Formula, Symmetry, Theory, E_form [eV/atom]
PbBOF₃, P2₁, r²SCAN, -2.7
AlLuGeO₅, Pbam, r²SCAN, -3.0
CuBe2AlTe4, I-4, r2SCAN+rVV10, -0.4
NaIOF₄, I4, r²SCAN, -1.8